DFT (r2SCAN) run on Yb2Al4O (P-6m2) finished: net magnetic moment μ = 0.0 μB/atom
DFT (r2SCAN) run on PdF2 (P-31m) finished: E_f = -1.4 eV per atom [expt.: PdF2 (phase not stated): formation enthalpy = -112 kcal/mol (298 K)]